Simulation summary

Ir(111) slab with a p(2×2) array of O adatoms in threefold fcc positions (¼ monolayer), surface Ir atom (bonded to 9 Ir, and to C of the adsorbate; 1.2 Å below the adsorbate-free surface's top heavy atom; one of 2 alike) beside reacted Mo(CO)6 (split into C5MoO5 (on Ir and O) and CO (on Ir)), coverage 0.98 per nm² by r²SCAN ΔSCF on r²SCAN+rVV10 geometries (remark: its lab check passed, but had no case like this; other products may be lower) => core-level Ir 4f7/2 binding energy (from the Fermi level, calibrated to one measured line) 60.39 eV, core-level Ir 4f7/2 binding-energy shift (relative to the substrate's own line) -0.42 eV, initial-state part of the Ir 4f7/2 shift (relative to the substrate's own line) -0.52 eV, final-state (screening) part of the Ir 4f7/2 shift (relative to the substrate's own line) 0.10 eV